Computed values

According to r²SCAN, an O atom (neighbours Zn at 1.98 Å (which has 4 O), Zn at 2.04 Å (3 O), In at 2.13 Å (4 O), In at 2.28 Å (5 O); 3.39 Å from the defect) at an O vacancy (charge +1; the missing O was bonded to 1 Ga and 2 Zn; nearest metals Ga at 1.6 Å, Zn at 1.9 Å, Ga at 3.0 Å, Zn at 3.2 Å and Ga at 3.7 Å) in low-density a-InGaZnO4 (ρ = 5.53 g/cm³) (remark: not checked against measurements; a learned potential made the glass; this form is never the stable one in HSE06) has an isotropic component of the ¹⁷O hyperfine tensor of -51.3 MHz, a smallest-magnitude principal value of the ¹⁷O hyperfine tensor of -41.1 MHz, a principal value of A(¹⁷O) with the second-largest magnitude of -41.3 MHz and a largest-magnitude ¹⁷O A-tensor principal component of -71.4 MHz.